DFT results

compound, symmetry, functional, result
TiSn3O8 (titanium tin oxide), Immm, r2SCAN meta-GGA, one-dimensional rms displacement of Ti atoms at 0 K 0.039 Å; one-dimensional rms displacement of Sn atoms at 0 K 0.030 Å; one-dimensional rms displacement of O atoms at 0 K 0.053 Å
RbIn5S8 (rubidium indium sulfide), C2/m, r2SCAN meta-GGA, highest polar LO phonon frequency 359 cm^-1